r²SCAN run on Ag8Al (space group I4/mmm), (001) surface, 6.1 Å film finished: mean nearest-neighbour (NN) spacing = 2.821 Å, separation of the film's two opposite outermost atomic planes = 4.087 Å, shortest nearest-neighbor distance = 2.789 Å